DFT results

[r²SCAN] BaBe2Si2O7 (Pmn21): highest polar longitudinal optical phonon frequency = 1097 cm-1